First-principles data

With HSE06, we obtain for a nearest-neighbor Sn_Ge–Va_Si pair in zincblende Si₀.₅Ge₀.₅ (an ordered alloy, charge 0, spin 1, about C3v symmetry, nucleus: Ge with 4 Si at 2.39 to 2.41 Å, 4.01 Å from the atom with the most spin, mean of 6 alike) (remark: the ground state is unsure; probably depends on the cell's size; the isotropic part lacks core polarization) a ⁷³Ge A-tensor principal component with the smallest absolute value of -1.43 MHz, a ⁷³Ge principal hyperfine coupling constant of intermediate magnitude of -1.48 MHz and a principal component of A(⁷³Ge) with the largest absolute value of -4.28 MHz.
Calculations on the band of the bend of OH bonded to Ga (one mode per cell) at the reacting site before the step O-H* + SiH3(NiPr2) → O-SiH3* + HNiPr2 on amorphous InGaZnO4 with 6.9 OH per nm² (1.2 nm² cell) with PBEsol (remark: such values missed their lab check in r2SCAN+rVV10; one small patch, and a learned potential made the glass) yield an ω_harm of 1016 cm^-1.
With r2SCAN+rVV10//rev-vdW-DF2, we obtain for MoBr₄(a) → MoBr₃(a) + Br(a) on Si-terminated t-MoSi₂(112) predosed to a coverage of 8.1 Cl atoms/nm² (1.24 nm² surface supercell) (remark: the same calculation in rev-vdW-DF2 missed its lab check on clean surfaces' barriers; the layer has a lower arrangement that the search missed; the saddle has no imaginary mode on a rigid slab; the surface itself rearranges; the layer rearranges into a higher form than its reference, and a lower one may exist; may include a further rebuilding of the surface) an apparent activation barrier, referenced to the gas-phase reactant of 1.10 eV.
Calculations on an N vacancy near the interface of Si3N4 on the polar faces of Al0.25Ga0.75N (5.0 Å into the amorphous Si3N4 from interface 1, the metal face, (0001), of Al0.25Ga0.75N against Si3N4, at a site bonded to 3 Si) with HSE06 (remark: one site in one model; its rebonding leaves an atom further out short of a bond) yield an integrated spin density in charge state +3 of 0.00 μ_B and a shortest Si–Si internuclear distance across the vacancy with defect charge q = +3 of 3.10 Å.
With r2SCAN+rVV10//rev-vdW-DF2, we obtain for the reaction Al(hfac)(a) → Al(a) + hfac(a) on Cu(111) (hfac: hexafluoroacetylacetonate) (remark: this method puts whole depositions too far uphill) a ΔrE for separately adsorbed species of 1.99 eV.
Calculations on a Zr atom (bonded to 5 O at 2.03 to 2.33 Å and 1 H at 2.11 Å; bonded to the added H; 3.0 Å into the orthorhombic Hf0.5Zr0.5O2 from the electrode's outer plane that the polarization points away from) at interstitial H (1.5 Å into the orthorhombic Hf0.5Zr0.5O2 from the electrode's outer plane that the polarization points away from) in a stack of orthorhombic Hf₀.₅Zr₀.₅O₂ MIM structure with W(001) electrodes with LAK ΔSCF on r2SCAN geometries (remark: atoms' shifts narrowly missed their lab check; one small model of the interface; without the defect, a final state screened by an electron from the metal, up to 1 eV under the poorly screened one; a final state screened by an electron from the metal, up to 1 eV under the poorly screened one) yield a ΔBE (Zr 3d, same atom, with defect minus without) of 0.13 eV.
Calculations on dissociation of adsorbed SiH₃CH₃ into adsorbed SiH₂CH₃ and adsorbed H on Si-terminated MnP-type RhSi(011) (axes b < a < c) precovered with 12.6 Si atoms/nm² (1.58 nm² surface supercell) with RPBE//rev-vdW-DF2 (remark: not checked against measurements; the search may have missed a lower arrangement of the layer) yield a ΔrE for separately adsorbed species of -0.74 eV.
With DD-r2SCAN, we obtain for a nearest-neighbor C_O–Va_O pair in monoclinic hafnium(IV) oxide (O sites with 4 Hf ligands, mean bond length 2.20 Å, and 3 Hf ligands, mean bond length 2.08 Å, net spin moment 1 μB when the charge is -1 and 0 μB when it is -2, metastable geometry at charge -2) a mass-weighted atomic displacement between the relaxed -1 and -2 charge states of 3.28 amu^½ Å and a maximum atomic displacement between charge states -1 and -2 of 0.15 Å.
Calculations on a shorted metal-ferroelectric-metal structure of Pca2_1 ZrO₂(001) with Mo(110) as top and bottom electrodes (8 cation planes thick, bcc Mo strained to fit the film, abrupt single-domain model, polarization counted from cubic fluorite, polarized from bottom to top, with one O moved from the film's outermost layer into the electrode at the bottom interface, one per 80 Å², neutral cell, planes counted from the interface that the polarization points away from) with r2SCAN+rVV10 (remark: not checked against measurements) yield a mean net Bader charge on the cations of cation layer 1 of 2.42 e, a mean net Bader charge on the cations of cation layer 2 of 2.68 e, a mean net Bader charge on the cations of cation layer 3 of 2.68 e, a mean net Bader charge on the cations of cation layer 4 of 2.68 e, a mean net Bader charge on the cations of cation layer 5 of 2.68 e and a mean net Bader charge on the cations of cation layer 6 of 2.68 e.
With r2SCAN+rVV10, we obtain for the reaction H2S(g) → S(surface) + H2(g) on initially bare Mo(211), after adsorbing 12.4 S per nm² (0.97 nm² cell) (remark: this method missed its lab check; a rebuilt layer, which a real surface needn't reach; r2SCAN+rVV10's magnetism here may be an artefact) a ΔEr averaged over coverage from 0 to this value of -2.12 eV.
Calculations on the elementary step HCOOH* → CHOH* + O* over Ru(10-15) in the presence of 1.8 adsorbed PhEt molecules per nm² (1.69 nm² cell, PhEt: ethylbenzene) with RPBE//rev-vdW-DF2 yield an ETS − E(separately adsorbed products) of 1.72 eV.
With B3LYP-D4/C-PCM with no outer waters, we obtain for [Ce(H₃SiO₄)₂(H₂O)₆]+ in water (square antiprismatic, doublet, ligand bound by 2 O, protonated at O ×6; ligand, in any protonation state: silicate) a highest harmonic frequency of 3839 cm^-1.
With r2SCAN on HSE06 geometries, we obtain for the point defect Ti_Zr in baddeleyite (zirconium(IV) oxide) (charge -1, spin 1/2, about C1 symmetry, nucleus: Ti with 7 O at 2.03 to 2.34 Å, part of the defect and with the most spin) (remark: transition-metal guests' couplings missed their lab check; much of the isotropic part may be the PAW potential's error; the orbital term is left out, and may be large; in a test radical the isotropic part was over 25% off the all-electron value) a ⁴⁷Ti isotropic hyperfine coupling constant of 22.8 MHz.
With HSE06-D3(BJ)//r2SCAN+rVV10 with a CCSD(T) cluster correction, we obtain for the etch step (*O)SiF3 + Cl(g) → *O• + SiClF3(g) (Cl• breaking the last Si-O back bond, from the Si side; once the site has reacted with 2 HF) on alpha-cristobalite SiO₂ (101) surface bearing 4.9 F per square nanometre (surface unit cell of 1.63 nm²) (remark: this method missed its lab check on barriers; semilocal DFT tends to lower or remove radicals' barriers) an intrinsic barrier from the adsorbed state of 2.05 eV, a reverse activation energy from the adsorbed products of 0.63 eV and a highest overall barrier between any state and a later state, with the desorption step counted of 2.05 eV.
Calculations on the recoil ejection of SiF from the surface of Si(100)-(2×1) surface with one OH and one H per dimer (all OH on one side of the dimer row) after substitution of F for OH at 0.8 sites/nm² (recoil group: whole SiF, direction: outward normal, Si-Si bonds to surface: 3, depth of group's Si below highest atom: 2.11 Å, cell: 1.18 nm², temperature: 0 K) with HSE06 on r2SCAN geometries (remark: the same calculation in r2SCAN missed its lab check on differences between elements' cohesive energies) yield an energy required to fully detach neutral SiF without re-optimisation of either fragment of 6.46 eV.
Calculations on a substitutional nitrogen impurity (N_O) in an amorphous oxide of Ga and Zn in the atomic ratio 1:2 with HSE06 (relaxed in HSE06) (remark: a learned potential made the glass; not checked against measurements, and a related check on crystals missed) yield a standard deviation across sites of the reaction energy ΔE for V_O (q = 0) + ½N₂ → filled vacancy (q = -1) at EF = E_CBM of 0.44 eV and a standard deviation across sites of the reaction energy ΔE for V_O (q = +2) + ½N₂ → filled vacancy (q = -1) at EF = E_CBM of 0.66 eV.
Calculations on an O atom (bonded to 4 In at 2.08 to 2.23 Å) in a-In-Ga-O (cation ratio In:Ga = 3:1) (defect-free, melt-quenched sample 5) with r2SCAN (remark: such values missed their lab check; a learned potential made the glass; the sign means little, as η is near 1) yield an oxygen-17 quadrupolar coupling C_Q of 0.72 MHz and an electric field gradient asymmetry parameter of 0.98.
Calculations on near-interfacial V_O defect with one F atom added, a-La₂O₃ on a-SiO₂ (0.3 Å deep in a-SiO₂, measured from interface 1) with r2SCAN (remark: one site in one model; includes a wider rearrangement of the stack; its depth differs with its charge; not checked against measurements) yield a binding energy relative to interstitial F 4.8 Å into amorphous SiO₂, bound positive, Fermi level at the amorphous La₂O₃ conduction band edge of 0.93 eV.
Calculations on a slab model of the orthorhombic Pca21 Hf₀.₅Zr₀.₅O₂ (111) surface (free-standing, 6 cation layers) (polar axis c, Hf and Zr in alternate planes, with 1 × (OH⁻ added on the positive face and H⁺ added on the negative face), doped with 2 N for O and 1 O vacancy per 45 Å² cell, dopants in the outermost cation layer at the polarization's negative face) with r2SCAN+rVV10 (remark: not checked against measurements; includes a lasting rearrangement of the host) yield a ΔE_sol (reactant NH₃, product H₂O) of 2.437 eV per N.
Calculations on a nearest-neighbor Ca_Ga–F_O pair in beta-gallium sesquioxide in C2/m (charge +1, spin 1/2, on the O site with 3 Ga at a mean 1.91 Å and the Ga site with 6 O at a mean 2.00 Å, about C1 symmetry, nucleus: Ga with 4 O at 1.80 to 1.90 Å, 1.9 Å from the atom with the most spin) with HSE06 (remark: the isotropic part lacks core polarization) yield an A_iso(⁶⁹Ga) of -73.6 MHz and a dipolar hyperfine coupling T(⁶⁹Ga) (A∥ = A_iso + 2T) of 2.00 MHz.
With r2SCAN, we obtain for a Ga atom (with a share of the trapped electrons; neighbours O at 1.91, 1.92 and 2.05 Å; nearest metal Zn at 2.42 Å; 4.29 Å from the defect) at interstitial H (charge -1; as a hydroxyl; nearest metals Zn at 2.4 Å, Zn at 2.5 Å, Ga at 2.6 Å, Ga at 2.7 Å and Zn at 2.7 Å) in amorphous Ga-Zn oxide (Ga:Zn = 1:1) (remark: a learned potential made the glass; metals trap two of the electrons; includes a lasting rearrangement of the glass) a change in s-orbital occupation in the atomic sphere relative to the same atom in the defect-free structure of 0.14.
With r2SCAN, we obtain for a nearest-neighbor Cᵢ–Cᵢ pair in carbon in Fd-3m (charge -1, C1 symmetry, local vibrational mode: the 2nd highest of 9 found about its light atoms) a ¹²C→¹³C isotope shift of the harmonic frequency with both defect C atoms substituted of -9.5 cm^-1.
Calculations on a Zn atom (neighbours O at 1.93, 1.98, 2.01 and 2.09 Å; nearest metal Zn at 2.76 Å; 2.12 Å from the defect) at an O vacancy holding one H (charge 0; as H on metal; the missing O was bonded to 4 Zn; nearest metals Zn at 1.8 Å, Zn at 1.9 Å, Zn at 2.1 Å, Zn at 2.4 Å and Zn at 3.6 Å) in amorphous Ga-Zn oxide (Ga:Zn = 1:5) with r2SCAN (remark: a learned potential made the glass; this form is never the stable one in HSE06) yield a site-projected s spin magnetisation (PAW sphere) of 0.003 electrons, an α minus β p-electron population in the atom's PAW sphere of 0.003 electrons and a d-orbital spin population in the atom's PAW sphere of 0.002 electrons.
Calculations on an O vacancy near the interface of orthorhombic HfO2(100) on amorphous SiO2 (4.4 Å into the amorphous SiO2 from interface 1, at a site bonded to 2 Si) with HSE06 (remark: one site in one model; not converged with the cell's size; this method missed its lab check; includes rebonding) yield a ΔQ between the relaxed geometries of charge states +2 and 0 of 20.5 amu^½ Å.